Crystal & Symmetry & System & Functional & Remark & Result \\
\hline
Cu1 Ir2 Ta1 & #123 & lattice fixed to that of TaCo2Cu & SG4 & - & out-of-plane (c-axis) ρλ product 26.66 10⁻¹⁶ Ω m² \\
Cu2Ga2Ge & P-3m1 & - & DFT-PBEsol & - & out-of-plane (c-axis) ρλ product 9.132 10⁻¹⁶ Ω m² \\
WAg5 & R32 & - & DFT-r2SCAN & doubtful: the cells may be in different spin or electronic states, so their differences needn't come from the stated change & out-of-plane (c-axis) ρλ product 10.37 10⁻¹⁶ Ω m² \\
Co1 Sn2 & #140 & - & DFT-PBEsol & - & out-of-plane (c-axis) ρλ product 19.79 10⁻¹⁶ Ω m² \\
Al4 Ni1 & #166 & - & DFT-r2SCAN & - & out-of-plane (c-axis) ρλ product 7.055 10⁻¹⁶ Ω m² \\
Au3 Ba1 Ga1 & #107 & lattice fixed to that of BaAu3Si & DFT-r2SCAN & - & out-of-plane (c-axis) ρλ product 21.93 10⁻¹⁶ Ω m² \\
Al1 Ca1 Ga3 & #107 & - & DFT-PBEsol & - & out-of-plane (c-axis) ρλ product 53.57 10⁻¹⁶ Ω m² \\
Cd1 Ga1 Sn2 & #123 & - & DFT-PBEsol & - & out-of-plane (c-axis) ρλ product 9.987 10⁻¹⁶ Ω m²; Poisson's ratio (Hill) 0.467; longitudinal wave velocity of the polycrystalline aggregate 2.853 km s⁻¹; transverse acoustic velocity v_T in polycrystalline form 0.706 km s⁻¹; Debye temperature Θ_D from the average sound velocity 84.15 K \\